{"compound": "BaCa4Bi2O2", "space_group": "No. 25", "method": "DFT (PBEsol)", "isotropic shear modulus μ (Hill approximation) [GPa]": 20.96, "VRH Young's modulus [GPa]": 55.11, "maximum zone-centre phonon frequency ω_max of the modelled cell [cm⁻¹]": 422.2, "ν (Hill average)": 0.315, "longitudinal sound velocity v_l (polycrystalline) [km/s]": 3.799, "transverse sound velocity v_t of the polycrystalline aggregate [km/s]": 1.975}
{"compound": "Na3AuO", "space_group": "No. 221", "method": "SevenNet-0 (machine-learned potential)", "isotropic shear modulus μ (Hill approximation) [GPa]": 19.80, "VRH Young's modulus [GPa]": 49.49, "second-order elastic constant C11 [GPa]": 63.33, "second-order elastic constant C12 [GPa]": 17.70, "second-order elastic constant C44 [GPa]": 18.02, "ν (Hill average)": 0.249}
{"compound": "AgNi2Ga", "space_group": "No. 123", "method": "PET-OMat-S (machine-learned potential)", "isotropic shear modulus μ (Hill approximation) [GPa]": 60.46, "VRH Young's modulus [GPa]": 159.0, "second-order elastic constant C11 [GPa]": 214.7, "second-order elastic constant C12 [GPa]": 90.49, "second-order elastic constant C13 [GPa]": 123.6, "second-order elastic constant C33 [GPa]": 186.0}
{"compound": "MgTiF6 (magnesium hexafluorotitanate)", "space_group": "No. 225", "method": "PET-MAD-S 1.6+D3(BJ) (machine-learned potential)", "isotropic shear modulus μ (Hill approximation) [GPa]": 44.61, "VRH Young's modulus [GPa]": 113.5, "second-order elastic constant C11 [GPa]": 214.5, "second-order elastic constant C12 [GPa]": 17.38, "second-order elastic constant C44 [GPa]": 24.54, "ν (Hill average)": 0.272}